First-principles data

Calculations on InGeTe3 (space group P-31m) with rVV10 yield a compression modulus of 27 GPa.
Calculations on Ti3VC2N2 (space group C2/m) with PET-OMat-S (machine-learned potential) yield a compression modulus of 263 GPa.
Calculations on CaTi₂WO₈ (calcium titanium tungsten oxide) (space group C2/m, No. 12) with PET-OMAD-S (machine-learned potential) (remark: doubtful: it relaxed to a cell whose proportions differ from the given one's by over 8%) yield a compression modulus of 101 GPa.
With MACE-MPA-0 (machine-learned potential), we obtain for Y₂ScAlO₆ (yttrium scandium aluminum oxide) (space group R3̄, No. 148) a compression modulus of 143 GPa.
Calculations on V5Pd (space group C2/m) with MEAM (force field) (remark: doubtful: it relaxed to a cell whose proportions differ from the given one's by over 8%) yield a compression modulus of 175 GPa.
With PBEsol, we obtain for intermetallic Co₃Cu (space group Pmmn, No. 59) a compression modulus of 221 GPa.
Calculations on Nb6TeSe (space group Pm-3) with r2SCAN yield a compression modulus of 171 GPa.
Calculations on intermetallic Mn₂PtNi₆ (space group C2/m, No. 12) with PET-OMat-S (machine-learned potential) yield a compression modulus of 181 GPa.
Calculations on IrCo2Ni (space group P4/mmm) with PBEsol yield a compression modulus of 245 GPa.
With PET-OMat-S (machine-learned potential), we obtain for MgAl₂GeN₄ (space group I4̄2m, No. 121) a compression modulus of 169 GPa.
With PET-MAD-S 1.6 (machine-learned potential), we obtain for Li5CaZn5Sn (space group Cm) a compression modulus of 33 GPa.
Calculations on intermetallic TaPt₁₄Cu (space group P4/mmm, No. 123) with PBEsol yield a compression modulus of 280 GPa.
Calculations on Ti3RuPd4 (space group P4/mmm) with PET-OMAD-S (machine-learned potential) yield a compression modulus of 181 GPa.
With r2SCAN+D3(BJ), we obtain for Hf₃TaS₂Se₆ (space group P2/m, No. 10) a compression modulus of 37 GPa.
With PBEsol, we obtain for BaSn₅Te₆ (barium tin telluride) (space group C2/m, No. 12) a compression modulus of 43 GPa.
With r2SCAN, we obtain for Mn2FeGe (space group F-43m) (remark: doubtful) a compression modulus of 139 GPa.
Calculations on SnGeSi₂O₈ (space group P1, No. 1) with SevenNet-0 (machine-learned potential) yield a compression modulus of 22 GPa.
With r2SCAN, we obtain for Yb₂Ni₄As₃P (space group Amm2, No. 38) a compression modulus of 114 GPa.
Calculations on ZnCd₃SSeTe₂ (space group Pm, No. 6) with Stillinger-Weber (force field) yield a compression modulus of 52 GPa.
Calculations on KMo₃Te₃ (potassium molybdenum telluride) (space group P6₃/m, No. 176) with PET-OMat-S (machine-learned potential) yield a compression modulus of 25 GPa.
With PBEsol, we obtain for intermetallic Nb₆WIr (space group Amm2, No. 38) a compression modulus of 226 GPa.
Calculations on intermetallic ZrCuSn (space group P6₃mc, No. 186) with MACE-MPA-0 (machine-learned potential) yield a compression modulus of 117 GPa.
Calculations on Al₂S₃ (aluminum sulfide) (space group Cmc2₁, No. 36) with HSE06+D3(BJ) yield a compression modulus of 52 GPa.
Calculations on Y6PdCu5 (space group Cmmm) with PET-OMAD-S (machine-learned potential) yield a compression modulus of 76 GPa.